First-principles data

DFT (r2SCAN) predicts that a Zn atom (bonded to 4 O; 3.66 Å from the defect) at an O vacancy holding two H (charge +2; as one H on metal and a hydroxyl; the missing O was bonded to 1 In and 2 Zn; nearest metals Zn at 1.7 Å, In at 2.1 Å, Zn at 2.5 Å, In at 3.4 Å and In at 3.5 Å) in amorphous indium zinc oxide with an atomic In:Zn ratio of 2:1 (remark: such values missed their lab check; a learned potential made the glass) has a nuclear quadrupole coupling constant C_Q of ⁶⁷Zn of -13.5 MHz and an electric-field-gradient (EFG) asymmetry η of 0.55. DFT (r2SCAN) predicts that a Zn atom (bonded to 5 O; 3.71 Å from the defect) at interstitial H (charge -1; as H on metal; nearest metals Zn at 1.6 Å, In at 1.8 Å, Zn at 2.3 Å, Zn at 3.3 Å and In at 3.4 Å) in amorphous indium zinc oxide with an atomic In:Zn ratio of 1:2 (remark: such values missed their lab check; a learned potential made the glass; usually not the lowest form at this charge; the sign means little, as η is near 1) has a nuclear quadrupole coupling constant C_Q of ⁶⁷Zn of -24.9 MHz and an electric-field-gradient (EFG) asymmetry η of 0.96. HSE06 on r²SCAN geometries predicts that a Zn atom (bonded to 4 O; 2.53 Å from the defect) at interstitial H (charge +1; as a hydroxyl; nearest metals Zn at 2.5 Å, In at 2.7 Å, Zn at 2.7 Å, In at 2.8 Å and In at 3.5 Å) in amorphous In-Ga-Zn-O (In:Ga:Zn = 2:1:2) (remark: such values missed their lab check; a learned potential made the glass; includes a lasting rearrangement of the glass; the sign means little, as η is near 1) has a nuclear quadrupole coupling constant C_Q of ⁶⁷Zn of -6.8 MHz. LAK on r²SCAN geometries gives a Zn atom (bonded to 4 O at 1.92 to 1.98 Å) in amorphous In-Ga-Zn-O (In:Ga:Zn = 2:1:3) (pristine structure from quench run 4) (remark: such values missed their lab check; a learned potential made the glass) a nuclear quadrupole coupling constant C_Q of ⁶⁷Zn of -19.0 MHz. LAK on r²SCAN geometries gives a Zn atom (bonded to 3 O at 1.89 to 1.92 Å) in amorphous gallium zinc oxide with an atomic Ga:Zn ratio of 1:5 (pristine structure from quench run 3) (remark: such values missed their lab check; a learned potential made the glass) a nuclear quadrupole coupling constant C_Q of ⁶⁷Zn of 52.9 MHz. LAK on r²SCAN geometries predicts that a Zn atom (neighbours O at 1.96, 1.97 and 2.06 Å; H at 1.82 Å; nearest metal Ga at 2.97 Å; 1.82 Å from the defect) at an O vacancy with one H 2.5 Å away (charge -1; as H on metal; the missing O was bonded to 2 In, 1 Ga and 1 Zn; the metals nearest to the vacant site are In at 1.6 Å, Ga at 1.7 Å, Zn at 2.3 Å, In at 2.6 Å and In at 3.5 Å) in amorphous In-Ga-Zn-O (In:Ga:Zn = 2:3:1) (remark: such values missed their lab check; a learned potential made the glass; metals trap two of the electrons, and in HSE06 such forms are almost never as stable as charge +1) has a nuclear quadrupole coupling constant C_Q of ⁶⁷Zn of 49.7 MHz and an electric-field-gradient (EFG) asymmetry η of 0.38. LAK on r²SCAN geometries gives a Zn atom (bonded to 4 O; 3.88 Å from the defect) at an O vacancy holding two H (charge 0; as two H on metals; the missing O was bonded to 4 Zn; nearest metals Zn at 1.9 Å, Zn at 1.9 Å, Zn at 2.3 Å, Zn at 2.4 Å and Zn at 3.1 Å) in amorphous indium zinc oxide with an atomic In:Zn ratio of 1:5 (remark: such values missed their lab check; a learned potential made the glass) a nuclear quadrupole coupling constant C_Q of ⁶⁷Zn of 13.9 MHz. HSE06 on r²SCAN geometries gives a Zn atom (bonded to 4 O; to 3 O without the defect; 2.44 Å from the defect) at an O vacancy holding two H (charge +2; as one H on metal and a hydroxyl; the missing O was bonded to 3 Ga; nearest metals Ga at 1.8 Å, Ga at 1.8 Å, Ga at 2.5 Å, Ga at 3.3 Å and Ga at 3.4 Å) in amorphous gallium zinc oxide with an atomic Ga:Zn ratio of 5:1 (remark: such values missed their lab check; a learned potential made the glass) a nuclear quadrupole coupling constant C_Q of ⁶⁷Zn of 30.8 MHz. DFT (r2SCAN) gives a Zn atom (bonded to 4 O; 3.10 Å from the defect) at interstitial H (charge +1; as a hydroxyl; nearest metals Zn at 2.4 Å, Ga at 2.5 Å, Ga at 2.5 Å, In at 2.7 Å and In at 2.8 Å) in amorphous In-Ga-Zn-O (In:Ga:Zn = 1:4:1) (remark: such values missed their lab check; a learned potential made the glass) a nuclear quadrupole coupling constant C_Q of ⁶⁷Zn of 22.2 MHz and an electric-field-gradient (EFG) asymmetry η of 0.36. LAK on r²SCAN geometries predicts that a Zn atom (bonded to 4 O at 1.94 to 2.00 Å) in amorphous indium zinc oxide with an atomic In:Zn ratio of 1:1 (pristine structure from quench run 6) (remark: such values missed their lab check; a learned potential made the glass) has a nuclear quadrupole coupling constant C_Q of ⁶⁷Zn of 30.1 MHz. LAK on r²SCAN geometries predicts that a Zn atom (bonded to 4 O; 3.59 Å from the defect) at interstitial H (charge -1; as a hydroxyl; nearest metals Ga at 2.6 Å, In at 2.7 Å, In at 2.7 Å, Zn at 2.8 Å and Zn at 2.8 Å) in amorphous In-Ga-Zn oxide (In:Ga:Zn = 3:1:2) (remark: such values missed their lab check; a learned potential made the glass; metals trap two of the electrons, and in HSE06 such forms are almost never as stable as charge +1; includes a lasting rearrangement of the glass) has a nuclear quadrupole coupling constant C_Q of ⁶⁷Zn of -20.3 MHz. DFT (r2SCAN) predicts that a Zn atom (bonded to 4 O and 1 H; to 4 O without the defect; 1.84 Å from the defect) at an O vacancy with one H 3.7 Å away (charge -1; as H on metal; the missing O was bonded to 1 Ga and 3 Zn; the metals nearest to the vacant site are Ga at 1.3 Å, Ga at 1.7 Å, Zn at 2.3 Å, Zn at 3.3 Å and Zn at 3.4 Å) in amorphous In-Ga-Zn oxide (In:Ga:Zn = 1:3:6) (remark: such values missed their lab check; a learned potential made the glass; metals trap two of the electrons, and in HSE06 such forms are almost never as stable as charge +1) has a nuclear quadrupole coupling constant C_Q of ⁶⁷Zn of 23.5 MHz and an electric-field-gradient (EFG) asymmetry η of 0.18. r²SCAN with semicore states predicts that a Zn atom (bonded to 3 O at 1.88 to 1.95 Å) in amorphous Ga-Zn oxide (Ga:Zn = 1:2) (defect-free, quenched sample 4) (remark: such values missed their lab check; a learned potential made the glass) has a nuclear quadrupole coupling constant C_Q of ⁶⁷Zn of 54.1 MHz. LAK on r²SCAN geometries gives a Zn atom (with a share of the trapped electrons; neighbours O at 1.94, 2.02 and 2.11 Å; nearest metal Ga at 2.58 Å; 1.56 Å from the defect) at an O vacancy with one H 2.3 Å away (charge -1; as H on metal; the missing O was bonded to 1 In and 2 Ga; the metals nearest to the vacant site are Ga at 1.5 Å, Zn at 1.6 Å, Zn at 2.3 Å, Ga at 2.5 Å and Ga at 3.0 Å) in InGaZnO$_4$ in the amorphous phase (remark: such values missed their lab check; a learned potential made the glass; metals trap two of the electrons, and in HSE06 such forms are almost never as stable as charge +1) a nuclear quadrupole coupling constant C_Q of ⁶⁷Zn of -15.9 MHz and an electric-field-gradient (EFG) asymmetry η of 0.82. r²SCAN with semicore states predicts that a Zn atom (bonded to 4 O at 1.93 to 2.04 Å) (the higher in coupling of 2 such) in amorphous In-Ga-Zn-O (In:Ga:Zn = 1:2:1) (pristine structure from quench run 5) (remark: such values missed their lab check; a learned potential made the glass) has a nuclear quadrupole coupling constant C_Q of ⁶⁷Zn of 13.7 MHz. LAK on r²SCAN geometries predicts that a Zn atom (bonded to 4 O at 1.95 to 2.05 Å) in amorphous In-Zn oxide (In:Zn = 5:1) (defect-free, quenched sample 7) (remark: such values missed their lab check; a learned potential made the glass) has a nuclear quadrupole coupling constant C_Q of ⁶⁷Zn of 21.3 MHz.